At the PBEsol level, Nb₂Ta (space group C2/m) (remark: doubtful: it relaxed to a cell whose proportions differ from the given one's by over 8%) shows a heat of formation of -0.01 eV per atom.